Si-O hydrolysis step in acidic wet etching of SiO2 (modeled by the SiF3-OSiH3 cluster) with aqueous H3O⁺, 6 added explicit waters, c(etchant) = 1 mol/L, along the associative path by ωB97M-V/SMD//B3LYP-D4 (remark: this method missed its lab check; in ωB97M-V/SMD it lies below a neighboring minimum, so is no barrier from that side; probably too high, as the hydronium must stay beside the bond) -> free energy of the hydrogen-transfer transition state TS2 with respect to the isolated reactants at 25 °C 23.0 kJ/mol
aqueous oxidation of the Si-Si bond of SiF3-SiH2PH2 (a cluster model of phosphorus-doped silicon) by H2O2, reactants plus 3 explicit H2O, etchant conc. 1 M, multistep oxidative route by ωB97M-V/SMD//B3LYP-D4 (remark: this method missed its lab check; in ωB97M-V/SMD it lies below a neighboring minimum, so is no barrier from that side) -> free energy of the hydrogen-transfer transition state TS2 with respect to the isolated reactants at 25 °C 31.3 kJ/mol
aqueous-phase rupture of the Si–Ge linkage in Si(GeH3)3-GeH3, a cluster mimicking SiGe, by OH⁻ in the presence of N(CH3)4⁺, 3 additional explicit water molecules, 1 M preassociated etchant, associative pathway by PBE0-D3(BJ)/SMD//B3LYP-D4 (remark: this method missed its lab check; no saddle was found, so a constrained structure stands in for it) -> Gibbs free energy of TS2 (Si–Ge bond cleavage) relative to the separated reactants at 25 °C 57.1 kJ/mol
acidic hydrolytic cleavage of the Ge-Ge linkage in the Ge cluster model GeH(GeH3)2-GeH3 with aqueous H3O⁺, extra explicit H2O: 3, etchant: 1 mol/L, mechanism: dissociative by r2SCAN-D4/SMD//B3LYP-D4 (remark: this method missed its lab check; no saddle was found, so a constrained structure stands in for it) -> ΔG of TS2 vs. separated reactants (Ge–O formation, 25 °C) 148.0 kJ/mol
the aqueous cleavage of the Si-N bond of Si(NHSiH3)(NH2)2-NH2 (a cluster model of silicon nitride) by water (helped by H3PO4), 3 further explicit waters, etchant at 1 mol/L, associative path by LC-ωPBE-D3(BJ)/SMD//B3LYP-D4 (remark: this method missed its lab check) -> Gibbs free energy of TS2 (2 H transfers) relative to the separated reactants at 25 °C -24.4 kJ/mol, Gibbs energy of the third reaction intermediate (adduct) minus the summed Gibbs energies of the individual reactants at 25 °C -68.3 kJ/mol
the aqueous cleavage of the Ga-O bond of Ga(OH)2(H2O)-OGa(OH)2(H2O) (a cluster model of Ga2O3) by oxalic acid, 3 further explicit waters, etchant at 1 mol/L, a path on which the metal first binds the new group by LC-ωPBE-D3(BJ)/SMD//B3LYP-D4 (remark: this method missed its lab check; no saddle was found, so a constrained structure stands in for it; includes the metal's uptake of water; the metal may hold too few waters; forms with a further bridge, which can be much lower, were left out) -> ΔG of TS2 vs. separated reactants (Ga–O formation, 25 °C) -26.4 kJ/mol
aqueous Ge-O scission with the HF/H3O⁺ pair as the etchant (GeH(SiH3)2-OH cluster for SiGe), 3 additional explicit water molecules, 1 M preassociated etchant, associative pathway by PBE0-D3(BJ)/SMD//B3LYP-D4 (remark: this method missed its lab check; no saddle was found, so a constrained structure stands in for it) -> Gibbs free energy of TS2 (Ge–O bond cleavage) relative to the separated reactants at 25 °C 17.3 kJ/mol
the aqueous cleavage of the Si-O bond of Si(C(CH3)3)(OH)2-OSiH3 (a cluster model of a low-k film or a silane's monolayer) by HF, 3 further explicit waters, etchant at 1 mol/L, associative path by ωB97M-V/C-PCM//B3LYP-D4 (remark: this method missed its lab check; in ωB97M-V/SMD it lies below a neighboring minimum, so is no barrier from that side) -> free energy of the hydrogen-transfer transition state TS2 with respect to the isolated reactants at 25 °C 68.7 kJ/mol, Gibbs energy ΔG of the Si–O bond-breaking transition state TS3 at 25 °C referenced to infinitely separated reactants 54.2 kJ/mol
neutral aqueous hydrolysis of Ga(OH)2(H2O)–AsH2 (a cluster mimicking GaAs) at the Ga–As bond, 1 extra explicit H2O, pure water with no added etchant, hydrolytic mechanism by PBE0-D3(BJ)/SMD//B3LYP-D4 (remark: this method missed its lab check; includes the metal's uptake of water; the metal may hold too few waters) -> Gibbs energy of the second transition state relative to the separated reactants, Ga–O forms and Ga–As breaks, 25 °C 47.5 kJ/mol
the aqueous cleavage of the Si-O bond of Si(OH)3-OC(O)CH3 (a cluster model of deposited SiO2) by water (helped by H3PO4), 3 further explicit waters, etchant at 1 mol/L, associative path by ωB97M-V/SMD//B3LYP-D4 (remark: this method missed its lab check; in ωB97M-V/SMD it lies below a neighboring minimum, so is no barrier from that side) -> free energy of the hydrogen-transfer transition state TS2 with respect to the isolated reactants at 25 °C 38.5 kJ/mol
hydrolysis of the Ge-Ge bond in Ge(GeH3)(OH)2-GeH3 (a cluster model of germanium) in aqueous solution, in neat water with 2 additional explicit waters, direct route without adduct formation by ωB97M-V/SMD//B3LYP-D4 (remark: this method missed its lab check; in ωB97M-V/SMD it lies below a neighboring minimum, so is no barrier from that side) -> free energy of the hydrogen-transfer transition state TS2 with respect to the isolated reactants at 25 °C 125.7 kJ/mol
aqueous reaction Si(OH)3-OH + HF (Si-O bond cleavage), 4 added explicit waters, c(etchant) = 1 mol/L, along the associative path by DLPNO-CCSD(T)/CBS//B3LYP-D4 plus ωB97M-V/SMD solvation (remark: this method missed its lab check; in ωB97M-V/SMD it lies below a neighboring minimum, so is no barrier from that side) -> free energy of the hydrogen-transfer transition state TS2 with respect to the isolated reactants at 25 °C 31.3 kJ/mol